Computed values

According to SevenNet-0 (machine-learned potential), LaAgSeSO8 (space group P3m1) (remark: doubtful: the cell and its end members may not have kept one structure) has an alloy formation enthalpy from the P3̄m1 parent compounds LaAgS₂O₈ and LaAgSe₂O₈ of 5.924 meV per atom.